Within r2SCAN+rVV10, Ni<sub>2</sub>Bi<sub>3</sub> in R-3c is found to have a ΔE<sub>f</sub> of 0.0 eV atom⁻¹. Within vdW-DF-cx, Ca2Bi2Se5 in P-3m1 is found to have a ΔE<sub>f</sub> of -1.1 eV atom⁻¹. calcium indium oxide in Pnma was studied in r²SCAN, where its ΔE<sub>f</sub> equals -2.3 eV atom⁻¹. double perovskite tricalcium tellurate was studied in r²SCAN, where its ΔE<sub>f</sub> equals -2.6 eV atom⁻¹. Within r²SCAN, MnAs2O6 in P-31m is found to have a ΔE<sub>f</sub> of -1.5 eV atom⁻¹. Ca<sub>3</sub>N in P-3m1 was studied in r2SCAN+rVV10, where its ΔE<sub>f</sub> equals -0.7 eV atom⁻¹. Within r²SCAN, RaVS<sub>3</sub> in Cmc2<sub>1</sub> is found to have a ΔE<sub>f</sub> of -1.6 eV atom⁻¹. Within PBE0, YVO<sub>3</sub> in Pnma is found to have a ΔE<sub>f</sub> of -3.3 eV atom⁻¹. Within r²SCAN, Ca<sub>2</sub>FeNbO<sub>6</sub> in P2<sub>1</sub>/c is found to have a ΔE<sub>f</sub> of -2.9 eV atom⁻¹. Within r²SCAN, CuBe<sub>2</sub>GaS<sub>4</sub> in I-42m is found to have a ΔE<sub>f</sub> of -0.9 eV atom⁻¹. Ba<sub>3</sub>ZnO<sub>4</sub> in R-3c was studied in r2SCAN+rVV10, where its ΔE<sub>f</sub> equals -2.6 eV atom⁻¹. beta-thorium disilicide was studied in r²SCAN, where its ΔE<sub>f</sub> equals -0.6 eV atom⁻¹. In the lab, it shows a formation enthalpy of -174.1 kJ/mol (hexagonal, 298 K). Within optB86b-vdW, Mg2ZrN2 in P-3m1 is found to have a ΔE<sub>f</sub> of -1.2 eV atom⁻¹. CsBiMnCl<sub>6</sub> in P312 was studied in r2SCAN+rVV10, where its ΔE<sub>f</sub> equals -1.6 eV atom⁻¹. Within r²SCAN, Ba<sub>3</sub>BiN in P6<sub>3</sub>/mmc is found to have a ΔE<sub>f</sub> of -1.0 eV atom⁻¹. Zr2MoPd in Fm-3m was studied in r²SCAN, where its ΔE<sub>f</sub> equals -0.3 eV atom⁻¹.